{"compound": "Co3Cs2S4", "space_group": "P6_3/mmc", "method": "r2SCAN", "Bader volume averaged over Cs sites [Å³]": 37.8, "Bader volume averaged over Co sites [Å³]": 13.7, "Bader volume averaged over S sites [Å³]": 26.2}